Calculated properties

1. Mn2TiSi [Fm-3m]: r2SCAN unscreened intraband plasma energy 3.19 eV, lowest plasmon energy 21.08 eV, solar absorptance of an opaque sample 49 %, luminous transmittance of a 10 nm thick film 16 %, average imaginary part of the interband relative permittivity (800–2500 nm) 18
2. C14 Laves phase DyTc₂: r2SCAN unscreened intraband plasma energy 3.99 eV, minimum unscreened ħω_p over polarizations 3.85 eV, lowest plasmon energy 10.27 eV, localized surface plasmon resonance quality factor −ε1/ε2 at 633 nm 0.26, solar absorptance of an opaque sample 32 %, luminous transmittance of a 10 nm thick film 15 %
3. tetragonal intermetallic Mg₆In₂Sn [P4₂/mnm]: r2SCAN unscreened intraband plasma energy 6.24 eV, minimum unscreened ħω_p over polarizations 6.13 eV, lowest plasmon energy 11.77 eV, localized surface plasmon resonance quality factor −ε1/ε2 at 633 nm 1.7, solar absorptance of an opaque sample 15 %, luminous transmittance of a 10 nm thick film 16 %
4. tetragonal intermetallic Ta₄NiIr [I422]: r2SCAN unscreened intraband plasma energy 3.27 eV, minimum unscreened ħω_p over polarizations 3.15 eV, lowest plasmon energy 18.24 eV, solar absorptance of an opaque sample 39 %, luminous transmittance of a 10 nm thick film 17 %, spectral extent of optical hyperbolicity 0.00 eV
5. tetragonal GeIr₄La₂P₃ [P4̄m2]: r2SCAN unscreened intraband plasma energy 3.54 eV, minimum unscreened ħω_p over polarizations 2.37 eV, lowest plasmon energy 18.16 eV, solar absorptance of an opaque sample 50 %, luminous transmittance of a 10 nm thick film 32 %, spectral extent of optical hyperbolicity 0.00 eV
6. tetragonal ruthenium zinc germanide RuZnGe₄ [I4/mcm]: r2SCAN unscreened intraband plasma energy 2.86 eV, minimum unscreened ħω_p over polarizations 1.73 eV, lowest plasmon energy 17.89 eV, solar absorptance of an opaque sample 44 %, luminous transmittance of a 10 nm thick film 15 %, spectral extent of optical hyperbolicity 0.01 eV
7. orthorhombic yttrium gold silicide Y₅Au₂Si₂ [Cmce]: r2SCAN unscreened intraband plasma energy 2.21 eV, minimum unscreened ħω_p over polarizations 1.40 eV, lowest plasmon energy 13.57 eV, localized surface plasmon resonance quality factor −ε1/ε2 at 633 nm 0.05, solar absorptance of an opaque sample 47 %, luminous transmittance of a 10 nm thick film 35 %
8. CaLaBi [I4/mmm]: r²SCAN+rVV10 unscreened intraband plasma energy 3.47 eV, minimum unscreened ħω_p over polarizations 0.80 eV, lowest plasmon energy 11.56 eV, solar absorptance of an opaque sample 56 %, luminous transmittance of a 10 nm thick film 37 %, spectral extent of optical hyperbolicity 0.65 eV
9. tetragonal intermetallic BaCaZn [I4mm]: r2SCAN unscreened intraband plasma energy 3.26 eV, minimum unscreened ħω_p over polarizations 2.88 eV, lowest plasmon energy 8.23 eV, localized surface plasmon resonance quality factor −ε1/ε2 at 633 nm 0.62, solar absorptance of an opaque sample 38 %, luminous transmittance of a 10 nm thick film 44 %
10. hexagonal intermetallic Zr₃PtCu₂Al₃ [P6̄2m]: r2SCAN unscreened intraband plasma energy 2.53 eV, minimum unscreened ħω_p over polarizations 1.97 eV, lowest plasmon energy 16.27 eV, solar absorptance of an opaque sample 45 %, luminous transmittance of a 10 nm thick film 23 %, spectral extent of optical hyperbolicity 0.00 eV
11. Hf3Mo2Ga3 [P63/mcm]: r2SCAN unscreened intraband plasma energy 2.43 eV, minimum unscreened ħω_p over polarizations 2.21 eV, lowest plasmon energy 18.75 eV, solar absorptance of an opaque sample 45 %, luminous transmittance of a 10 nm thick film 20 %, spectral extent of optical hyperbolicity 0.00 eV
12. hexagonal molybdenum ruthenium phosphide MoRuP [P6̄2m]: r2SCAN unscreened intraband plasma energy 2.26 eV, minimum unscreened ħω_p over polarizations 1.94 eV, solar absorptance of an opaque sample 41 %, luminous transmittance of a 10 nm thick film 15 %, spectral extent of optical hyperbolicity 0.00 eV, average imaginary part of the interband relative permittivity (800–2500 nm) 39